First-principles data

Calculations on a-Se$_{0.54}$Sb$_{0.25}$Te$_{0.21}$ with r²SCAN+rVV10 (remark: a learned potential made the glass) yield a harmonic specific heat at 500 K of 0.247 J g⁻¹ K⁻¹ and a harmonic specific heat at 600 K of 0.248 J g⁻¹ K⁻¹.
With r²SCAN+rVV10, we obtain for a-Ta$_{0.4}$Zr$_{0.4}$Ge$_{0.2}$O$_{2.2}$ (remark: a learned potential made the glass) a harmonic specific heat at 500 K of 0.442 J g⁻¹ K⁻¹ and a harmonic specific heat at 600 K of 0.459 J g⁻¹ K⁻¹.
Calculations on a-Si$_{0.72}$Ba$_{0.28}$O$_{1.72}$ with r²SCAN+rVV10 (remark: a learned potential made the glass) yield a harmonic specific heat at 500 K of 0.642 J g⁻¹ K⁻¹ and a harmonic specific heat at 600 K of 0.677 J g⁻¹ K⁻¹.
Calculations on amorphous silicon calcium yttrium oxynitride (Si$_{0.72}$Ca$_{0.17}$Y$_{0.11}$O$_{0.906}$N$_{0.579}$) with r²SCAN+rVV10 (remark: a learned potential made the glass) yield a harmonic specific heat at 500 K of 0.843 J g⁻¹ K⁻¹ and a harmonic specific heat at 600 K of 0.893 J g⁻¹ K⁻¹.
Calculations on a-Ga$_{0.7}$Ge$_{0.3}$O$_{1.65}$ with r²SCAN+rVV10 (remark: a learned potential made the glass) yield a harmonic specific heat at 100 K of 0.202 J g⁻¹ K⁻¹, a harmonic specific heat at 150 K of 0.304 J g⁻¹ K⁻¹, a harmonic specific heat at 200 K of 0.385 J g⁻¹ K⁻¹, a harmonic specific heat at 250 K of 0.447 J g⁻¹ K⁻¹, a harmonic specific heat at 300 K of 0.495 J g⁻¹ K⁻¹ and a harmonic specific heat at 400 K of 0.558 J g⁻¹ K⁻¹.
With r²SCAN, we obtain for amorphous Fe$_{0.62}$B$_{0.29}$C$_{0.09}$ alloy (remark: a learned potential made the glass) a harmonic specific heat at 100 K of 0.225 J g⁻¹ K⁻¹, a harmonic specific heat at 150 K of 0.340 J g⁻¹ K⁻¹, a harmonic specific heat at 200 K of 0.419 J g⁻¹ K⁻¹, a harmonic specific heat at 250 K of 0.475 J g⁻¹ K⁻¹, a harmonic specific heat at 300 K of 0.513 J g⁻¹ K⁻¹ and a harmonic specific heat at 400 K of 0.561 J g⁻¹ K⁻¹.
With r²SCAN+rVV10, we obtain for amorphous Si55B23Al22 oxynitride with 50% N (remark: a learned potential made the glass) a harmonic specific heat at 100 K of 0.211 J g⁻¹ K⁻¹, a harmonic specific heat at 150 K of 0.372 J g⁻¹ K⁻¹, a harmonic specific heat at 200 K of 0.518 J g⁻¹ K⁻¹, a harmonic specific heat at 250 K of 0.644 J g⁻¹ K⁻¹, a harmonic specific heat at 300 K of 0.751 J g⁻¹ K⁻¹ and a harmonic specific heat at 400 K of 0.913 J g⁻¹ K⁻¹.
Calculations on a-GeTiO$_x$ (Ge:Ti = 56:44) with r²SCAN+rVV10 (remark: a learned potential made the glass) yield a harmonic specific heat at 500 K of 0.688 J g⁻¹ K⁻¹ and a harmonic specific heat at 600 K of 0.717 J g⁻¹ K⁻¹.
With r²SCAN+rVV10, we obtain for a-Ti$_{0.86}$La$_{0.14}$O$_x$ (remark: a learned potential made the glass) a harmonic specific heat at 500 K of 0.708 J g⁻¹ K⁻¹ and a harmonic specific heat at 600 K of 0.734 J g⁻¹ K⁻¹.
Calculations on amorphous Al53Hf47 oxide with r²SCAN+rVV10 (remark: a learned potential made the glass) yield a harmonic specific heat at 500 K of 0.468 J g⁻¹ K⁻¹ and a harmonic specific heat at 600 K of 0.488 J g⁻¹ K⁻¹.
With r²SCAN, we obtain for amorphous tungsten-iridium-gold alloy (50 at.% W, 40 at.% Ir and 10 at.% Au) (remark: a learned potential made the glass; some cells are partly ordered) a harmonic specific heat at 500 K of 0.131 J g⁻¹ K⁻¹ and a harmonic specific heat at 600 K of 0.131 J g⁻¹ K⁻¹.
With r²SCAN+rVV10, we obtain for a-Sn$_{0.61}$Ga$_{0.18}$In$_{0.12}$Zn$_{0.09}$O$_{1.76}$ (remark: a learned potential made the glass) a harmonic specific heat at 100 K of 0.166 J g⁻¹ K⁻¹, a harmonic specific heat at 150 K of 0.247 J g⁻¹ K⁻¹, a harmonic specific heat at 200 K of 0.310 J g⁻¹ K⁻¹, a harmonic specific heat at 250 K of 0.358 J g⁻¹ K⁻¹, a harmonic specific heat at 300 K of 0.393 J g⁻¹ K⁻¹ and a harmonic specific heat at 400 K of 0.438 J g⁻¹ K⁻¹.
With r²SCAN+rVV10, we obtain for amorphous aluminum boron oxynitride (Al$_{0.8}$B$_{0.2}$O$_{1.018}$N$_{0.321}$) (remark: a learned potential made the glass) a harmonic specific heat at 500 K of 1.05 J g⁻¹ K⁻¹ and a harmonic specific heat at 600 K of 1.11 J g⁻¹ K⁻¹.
With r²SCAN+rVV10, we obtain for a-Te$_{0.61}$Ge$_{0.39}$ (remark: a learned potential made the glass) a harmonic specific heat at 500 K of 0.232 J g⁻¹ K⁻¹ and a harmonic specific heat at 600 K of 0.233 J g⁻¹ K⁻¹.
Calculations on a-Ge$_{0.44}$Te$_{0.35}$Ag$_{0.21}$ with r²SCAN+rVV10 (remark: a learned potential made the glass) yield a harmonic specific heat at 100 K of 0.195 J g⁻¹ K⁻¹, a harmonic specific heat at 150 K of 0.222 J g⁻¹ K⁻¹, a harmonic specific heat at 200 K of 0.234 J g⁻¹ K⁻¹, a harmonic specific heat at 250 K of 0.240 J g⁻¹ K⁻¹, a harmonic specific heat at 300 K of 0.243 J g⁻¹ K⁻¹ and a harmonic specific heat at 400 K of 0.247 J g⁻¹ K⁻¹.
With r²SCAN+rVV10, we obtain for a-Al$_{0.61}$Ca$_{0.17}$B$_{0.14}$Si$_{0.08}$O$_{1.46}$ (remark: a learned potential made the glass) a harmonic specific heat at 100 K of 0.266 J g⁻¹ K⁻¹, a harmonic specific heat at 150 K of 0.432 J g⁻¹ K⁻¹, a harmonic specific heat at 200 K of 0.571 J g⁻¹ K⁻¹, a harmonic specific heat at 250 K of 0.686 J g⁻¹ K⁻¹, a harmonic specific heat at 300 K of 0.779 J g⁻¹ K⁻¹ and a harmonic specific heat at 400 K of 0.911 J g⁻¹ K⁻¹.
With r²SCAN+rVV10, we obtain for a-CH (atomic ratio C:H = 55:45, density 2.090 g/cm³) (remark: a learned potential made the glass; the glass is under strong stress) a harmonic specific heat at 500 K of 1.68 J g⁻¹ K⁻¹ and a harmonic specific heat at 600 K of 1.96 J g⁻¹ K⁻¹.
With r²SCAN+rVV10, we obtain for amorphous antimony-tellurium (50 at.% Sb and 50 at.% Te) (remark: a learned potential made the glass) a harmonic specific heat at 100 K of 0.170 J g⁻¹ K⁻¹, a harmonic specific heat at 150 K of 0.185 J g⁻¹ K⁻¹, a harmonic specific heat at 200 K of 0.191 J g⁻¹ K⁻¹, a harmonic specific heat at 250 K of 0.194 J g⁻¹ K⁻¹, a harmonic specific heat at 300 K of 0.196 J g⁻¹ K⁻¹ and a harmonic specific heat at 400 K of 0.198 J g⁻¹ K⁻¹.
Calculations on a-Zr$_{0.61}$Si$_{0.29}$Y$_{0.1}$O$_{1.95}$ with r²SCAN+rVV10 (remark: a learned potential made the glass) yield a harmonic specific heat at 100 K of 0.195 J g⁻¹ K⁻¹, a harmonic specific heat at 150 K of 0.304 J g⁻¹ K⁻¹, a harmonic specific heat at 200 K of 0.389 J g⁻¹ K⁻¹, a harmonic specific heat at 250 K of 0.454 J g⁻¹ K⁻¹, a harmonic specific heat at 300 K of 0.504 J g⁻¹ K⁻¹ and a harmonic specific heat at 400 K of 0.571 J g⁻¹ K⁻¹.
With r²SCAN+rVV10, we obtain for amorphous Sb28Ge23P14Te35 (remark: a learned potential made the glass) a harmonic specific heat at 100 K of 0.186 J g⁻¹ K⁻¹, a harmonic specific heat at 150 K of 0.213 J g⁻¹ K⁻¹, a harmonic specific heat at 200 K of 0.227 J g⁻¹ K⁻¹, a harmonic specific heat at 250 K of 0.234 J g⁻¹ K⁻¹, a harmonic specific heat at 300 K of 0.239 J g⁻¹ K⁻¹ and a harmonic specific heat at 400 K of 0.243 J g⁻¹ K⁻¹.
Calculations on a-Ge$_{0.5}$Te$_{0.38}$Sn$_{0.12}$ with r²SCAN+rVV10 (remark: a learned potential made the glass) yield a harmonic specific heat at 500 K of 0.248 J g⁻¹ K⁻¹ and a harmonic specific heat at 600 K of 0.249 J g⁻¹ K⁻¹.
With r²SCAN+rVV10, we obtain for a-Te$_{0.66}$Sb$_{0.14}$Ge$_{0.12}$Ga$_{0.08}$ (remark: a learned potential made the glass) a harmonic specific heat at 500 K of 0.214 J g⁻¹ K⁻¹ and a harmonic specific heat at 600 K of 0.214 J g⁻¹ K⁻¹.
Calculations on a-Al$_{0.38}$Hf$_{0.32}$Sc$_{0.16}$Ta$_{0.14}$O$_{1.8}$ with r²SCAN+rVV10 (remark: a learned potential made the glass) yield a harmonic specific heat at 100 K of 0.143 J g⁻¹ K⁻¹, a harmonic specific heat at 150 K of 0.225 J g⁻¹ K⁻¹, a harmonic specific heat at 200 K of 0.293 J g⁻¹ K⁻¹, a harmonic specific heat at 250 K of 0.346 J g⁻¹ K⁻¹, a harmonic specific heat at 300 K of 0.386 J g⁻¹ K⁻¹ and a harmonic specific heat at 400 K of 0.439 J g⁻¹ K⁻¹.
With r²SCAN+rVV10, we obtain for amorphous C45H45B10 at 2.194 g/cm³ (remark: a learned potential made the glass; the glass is under strong stress) a harmonic specific heat at 100 K of 0.156 J g⁻¹ K⁻¹, a harmonic specific heat at 150 K of 0.337 J g⁻¹ K⁻¹, a harmonic specific heat at 200 K of 0.541 J g⁻¹ K⁻¹, a harmonic specific heat at 250 K of 0.758 J g⁻¹ K⁻¹, a harmonic specific heat at 300 K of 0.980 J g⁻¹ K⁻¹ and a harmonic specific heat at 400 K of 1.40 J g⁻¹ K⁻¹.
With r²SCAN+rVV10, we obtain for amorphous Ge21S44Te35 (remark: a learned potential made the glass; the alloy has partly unmixed) a harmonic specific heat at 500 K of 0.326 J g⁻¹ K⁻¹ and a harmonic specific heat at 600 K of 0.329 J g⁻¹ K⁻¹.
Calculations on a-SiO$_2$-Na$_2$O (molar ratio 77.6:22.4) with r²SCAN+rVV10 (remark: a learned potential made the glass) yield a harmonic specific heat at 100 K of 0.341 J g⁻¹ K⁻¹, a harmonic specific heat at 150 K of 0.502 J g⁻¹ K⁻¹, a harmonic specific heat at 200 K of 0.627 J g⁻¹ K⁻¹, a harmonic specific heat at 250 K of 0.727 J g⁻¹ K⁻¹, a harmonic specific heat at 300 K of 0.808 J g⁻¹ K⁻¹ and a harmonic specific heat at 400 K of 0.930 J g⁻¹ K⁻¹.
With r²SCAN, we obtain for amorphous Fe$_{0.69}$Zr$_{0.13}$Ni$_{0.11}$B$_{0.07}$ alloy (remark: a learned potential made the glass) a harmonic specific heat at 100 K of 0.233 J g⁻¹ K⁻¹, a harmonic specific heat at 150 K of 0.313 J g⁻¹ K⁻¹, a harmonic specific heat at 200 K of 0.354 J g⁻¹ K⁻¹, a harmonic specific heat at 250 K of 0.377 J g⁻¹ K⁻¹, a harmonic specific heat at 300 K of 0.392 J g⁻¹ K⁻¹ and a harmonic specific heat at 400 K of 0.407 J g⁻¹ K⁻¹.
With r²SCAN+rVV10, we obtain for amorphous Si51Ca49 oxide (remark: a learned potential made the glass) a harmonic specific heat at 100 K of 0.294 J g⁻¹ K⁻¹, a harmonic specific heat at 150 K of 0.449 J g⁻¹ K⁻¹, a harmonic specific heat at 200 K of 0.567 J g⁻¹ K⁻¹, a harmonic specific heat at 250 K of 0.659 J g⁻¹ K⁻¹, a harmonic specific heat at 300 K of 0.731 J g⁻¹ K⁻¹ and a harmonic specific heat at 400 K of 0.836 J g⁻¹ K⁻¹.
With r²SCAN+rVV10, we obtain for amorphous indium zinc oxide (Zn/(In+Zn) = 0.5) (remark: a learned potential made the glass) a harmonic specific heat at 100 K of 0.192 J g⁻¹ K⁻¹, a harmonic specific heat at 150 K of 0.274 J g⁻¹ K⁻¹, a harmonic specific heat at 200 K of 0.336 J g⁻¹ K⁻¹, a harmonic specific heat at 250 K of 0.379 J g⁻¹ K⁻¹, a harmonic specific heat at 300 K of 0.410 J g⁻¹ K⁻¹ and a harmonic specific heat at 400 K of 0.447 J g⁻¹ K⁻¹.
Calculations on a-Se$_{0.66}$Te$_{0.23}$Ge$_{0.11}$ with r²SCAN+rVV10 (remark: a learned potential made the glass) yield a harmonic specific heat at 100 K of 0.206 J g⁻¹ K⁻¹, a harmonic specific heat at 150 K of 0.239 J g⁻¹ K⁻¹, a harmonic specific heat at 200 K of 0.254 J g⁻¹ K⁻¹, a harmonic specific heat at 250 K of 0.262 J g⁻¹ K⁻¹, a harmonic specific heat at 300 K of 0.267 J g⁻¹ K⁻¹ and a harmonic specific heat at 400 K of 0.272 J g⁻¹ K⁻¹.
Calculations on amorphous C49H40B11 at 1.410 g/cm³ with r²SCAN+rVV10 (remark: a learned potential made the glass) yield a harmonic specific heat at 500 K of 1.82 J g⁻¹ K⁻¹ and a harmonic specific heat at 600 K of 2.05 J g⁻¹ K⁻¹.
Calculations on amorphous Sb59Te41 with r²SCAN+rVV10 (remark: a learned potential made the glass) yield a harmonic specific heat at 500 K of 0.199 J g⁻¹ K⁻¹ and a harmonic specific heat at 600 K of 0.200 J g⁻¹ K⁻¹.